crystal; case; theory; remark; principal ³⁵Cl hyperfine value (smallest in size) [MHz]; principal ³⁵Cl hyperfine value (middle in size) [MHz]; principal ³⁵Cl hyperfine value (largest in size) [MHz]
4H-SiC; nearest-neighbor Cl_C–B_C pair, 4H polytype, charge +1, spin 1/2, on the hexagonal site of C and the quasi-cubic site of C, about Cs symmetry, nucleus: Cl with 4 Si at 2.24 to 2.49 Å, part of the defect, 2.49 Å from the atom with the most spin; hybrid DFT (HSE06); "the isotropic part lacks core polarization; in a test radical the isotropic part was over 25% off the all-electron value"; 49.1; 49.4; 53.5